1. β-Si3N4, Ta at an interstitial site (Ta(i)), charge +2, spin 3/2, about S6 symmetry, nucleus: Si with 4 N at 1.72 to 1.79 Å, 3.47 Å from the atom with the most spin, mean of 6 alike: HSE06 (remark: the isotropic part lacks core polarization) principal ²⁹Si hyperfine value (smallest in size) -7.53 MHz, principal ²⁹Si hyperfine value (middle in size) -7.74 MHz, principal ²⁹Si hyperfine value (largest in size) -9.06 MHz
2. Si0.5Ge0.5(100)-(2×1), with one H on each dimer atom, etch step (*Si)2(*SiH)GeH + HF(g) → (*Si)(*SiH)GeHF + *SiH (HF breaking the Ge-Si back bond), at a site where one Ge atom starts bonded to H at 1.54, Si at 2.40, Si at 2.41, Si at 2.44 Å, 1.22 nm² cell: ωB97M-V//r2SCAN+rVV10 (remark: r2SCAN+rVV10 missed its lab check on barriers; a lower path may exist; one random arrangement of the alloy) activation barrier (from the adsorbed state) 2.08 eV, transition-state energy (relative to the separated reactants) 1.87 eV, reverse barrier 1.59 eV, overall barrier (largest rise from any state to a later one) 2.08 eV